{"compound": "Ta3PdNi2", "space_group": "P4/mmm", "method": "GGA-PBEsol", "bulk elastic modulus [GPa]": 227}
{"compound": "BaPbIn4O8", "space_group": "Pm", "method": "r²SCAN", "ρ [g/cc]": 5.842, "average nearest-neighbor distance ⟨dNN⟩ [Å]": 2.106, "a-axis length [Å]": 5.706, "lattice constant b [Å]": 9.094, "c [Å]": 5.779, "conventional unit cell angle β [°]": 118.0}
{"compound": "SrMoS4", "space_group": "I41/amd", "system": "biaxially strained by +1.5% in the (001) plane", "method": "HSE", "conduction-band effective mass [m0]": 0.61}
{"compound": "Fe5Pt2", "space_group": "C2/m", "method": "EAM (force field)", "volume [Å3/atom]": 11.6}
{"compound": "C22H12Se4", "space_group": "P-1", "system": "cell parameters taken from C22H12S4", "method": "PBEsol+D3(BJ)", "hole effective mass (harmonic mean over directions) [m0]": 1.850}
{"compound": "Sc4PSe3", "space_group": "I4/mmm", "method": "r²SCAN", "volume [Å3/atom]": 20.0}
{"compound": "Ba2SrCaSe3S", "space_group": "C2/m", "system": "C2/m ordered phase, 42% dissimilar pairs", "method": "N12", "remark": "doubtful: it includes the strain energy of another functional's geometry", "formation enthalpy [eV atom⁻¹]": -1.87}
{"compound": "Pb4GeS2Se3", "space_group": "R-3m", "method": "HISS", "calculated band gap [eV]": 0.84}
{"compound": "chromium diselenide (CrSe2)", "system": "two-dimensional crystal", "method": "GGA-PBEsol", "remark": "not the ground state", "average nearest-neighbor distance ⟨dNN⟩ [Å]": 2.454, "separation of the outermost nuclei along the surface normal [Å]": 2.969, "a-axis length [Å]": 3.384, "⟨dNN⟩ (Se site, 3-fold coordination) [Å]": 2.454}
{"compound": "FeGa4Al", "space_group": "I4/mcm", "system": "+2% uniaxial strain along [110]", "method": "r²SCAN", "net magnetic moment μ [μB per atom]": 0.25}
{"compound": "Y2SSe2", "space_group": "C2/m", "method": "rSCAN", "remark": "doubtful: it includes the strain energy of another functional's geometry", "formation enthalpy [eV atom⁻¹]": -2.27}
{"compound": "Ir2Ni4Sn2C", "space_group": "P4/mmm", "method": "MACE-MPA-0 (machine-learned potential)", "wavenumber of the lowest-lying optical phonon at the Brillouin zone centre (negative if imaginary) [cm-1]": 10.17}
{"compound": "AgCd2AlSe4", "space_group": "Cm", "system": "+3% uniaxial strain along [100], other dimensions held", "method": "GLLB-SC", "calculated band gap [eV]": 1.12}
{"compound": "H8Mn3P2O12", "space_group": "P21/c", "method": "CHGNet 0.3.0 (machine-learned potential)", "remark": "not the ground state", "Hill shear modulus [GPa]": 18.48, "E_Hill [GPa]": 49.07, "Poisson's ratio (Hill)": 0.328, "aggregate compressional wave velocity VP [km/s]": 4.948, "transverse wave speed cT in a polycrystalline solid [km/s]": 2.506, "elastic Debye temperature θD [K]": 393.1}
{"compound": "K2Ga2IBr5", "space_group": "P1", "method": "GGA-PBEsol", "remark": "doubtful", "direction-averaged optical dielectric constant": 5.354, "static refractive index n(0) averaged over directions": 2.314}
{"compound": "Cs5AuO2Te", "space_group": "P4/mmm", "system": "-0.75% uniaxial strain along [001]", "method": "ωB97X", "lowest photon energy hν with α ≥ 10 μm⁻¹ [eV]": 7.385, "reflectance (589 nm) [%]": 5.913, "optical constant n at 589 nm": 1.643, "optical extinction coefficient at a wavelength of 589 nm": 0.000, "optical constant n at 193 nm": 1.897, "optical extinction coefficient at a wavelength of 193 nm": 0.001}
{"compound": "Ca4NiO6", "space_group": "R-3c", "method": "GGA-PBEsol", "wavenumber of the lowest-lying optical phonon at the Brillouin zone centre (negative if imaginary) [cm-1]": 118.5}
{"compound": "Nb2Mn3Al", "space_group": "Cmmm", "method": "r²SCAN", "average DOS within approximately ±0.2 eV of the Fermi level [states/eV per atom]": 0.790, "spin polarization around the Fermi energy [%]": -14.76, "maximum site-projected spin moment [μB]": 3.057}
{"compound": "TiNbRu2Co2", "space_group": "Imm2", "system": "(010)-plane biaxial strain: +2.25%, cell clamped out of plane", "method": "MACE-MPA-0 (machine-learned potential)", "elastic strain energy [meV atom⁻¹]": 20.06, "average in-plane stress (tensile positive) [GPa]": 9.527}
{"compound": "Y2Ga2Ge2N", "space_group": "I4/mmm", "system": "at 2.5 GPa", "method": "r²SCAN", "relative volume change [%]": -2.776}
{"compound": "ScHf2NbO8", "space_group": "I-4m2", "system": "on the lattice of AlHf2NbO8", "method": "AM05", "conduction-band effective mass [m0]": 1.08}
{"compound": "RhCu5", "space_group": "Cmmm", "method": "PET-OMat-S (machine-learned potential)", "wavenumber of the lowest-lying optical phonon at the Brillouin zone centre (negative if imaginary) [cm-1]": 136.2}
{"compound": "Mo2NiPt", "space_group": "Pmm2", "system": "under an applied pressure of 2 GPa", "method": "SevenNet-0 (machine-learned potential)", "volume [Å3/atom]": 14.4}
{"compound": "HgZn4SSe4", "space_group": "R3m", "method": "PET-MAD-S 1.6 (machine-learned potential)", "C44 [GPa]": 22.97, "Poisson's ratio (Hill)": 0.308, "aggregate compressional wave velocity VP [km/s]": 4.037, "transverse wave speed cT in a polycrystalline solid [km/s]": 2.127, "elastic Debye temperature θD [K]": 247.7}